Computed values

| Crystal | System | Functional | Remark | Eb to reach the tetragonal phase [meV per formula unit] |
|---|---|---|---|---|
| polar orthorhombic (Pca21) Hf0.75Zr0.25O2 with Ga on 12.5% of the cation sites and compensating vacancies on 3.12% of the O sites | no applied stress, one quasirandom Hf21Zr7Ga4O62 supercell, single-domain homogeneous reversal by way of the T phase (P4_2/nmc) | r2SCAN+rVV10 | not checked against measurements; the tetragonal structure is distorted; the reversed state isn't stable | 21.0 |